When Cl diffusing interstitially in MoSi₂ [I4/mmm, #139] (Cl kick-out mechanism on the Si sublattice, rate-limiting saddle for three-dimensional diffusion, 4 Si and 2 Mo around Cl, host Si relaxed off-site) is calculated with DFT (r2SCAN), the shortest Cl-Si distance is 2.12 Å, the shortest Cl-Mo distance is 2.46 Å, the distance of Cl from the nearest ideal Si site (a vacated one) is 1.40 Å and the length of Cl's hop is 1.80 Å.